DFT results

Task: estimate the HSE06 result for the (110) surface of W2MoCo3 in Pmm2 (4.3 Å film).
Answer: electron work function 4.72 eV

Task: estimate the PBEsol result for the Bi_Zr defect in ZrGe2O6 in C2/c, No. 15 (1 in 4).
Answer: net μ_spin per cell 1 μB and maximum local spin moment 0.169 μB

Task: estimate the HSE06 result for the neutral V_O defect (site 1 of 3) in calcium metaniobate (CaNb2O6) in C2/m, No. 12 (36-atom cell, from the pure elements) (remark: doubtful: it includes the strain energy of another functional's geometry).
Answer: ΔEf 6.20 eV

Q: What does r2SCAN give for the neutral W_Ta defect in TaNb2WC3 in R3m, No. 160 (28-atom cell, from the pure elements)?
A: The ΔEf is 0.84 eV.

Task: estimate the r2SCAN result for the Ta_Sc defect in MgLaSc2Pd4 in R-3m, No. 166 (1 in 8).
Answer: density of states within about 0.4 eV of the Fermi energy 0.620 states/eV per atom

Task: estimate the PBEsol result for the (10-10) surface of InSbSe2 in R-3m (7.2 Å film).
Answer: calculated band gap 0.52 eV

Task: estimate the PBEsol result for the As_Si defect in SrIrSi in P2_13, No. 198 (1 in 8).
Answer: substitution energy -0.27 eV

Task: estimate the SCAN+rVV10 result for Mg substituting for Al in Ta3AlC2 in P63/mmc (1 in 8) (remark: doubtful: it includes the strain energy of another functional's geometry).
Answer: substitution energy 0.94 eV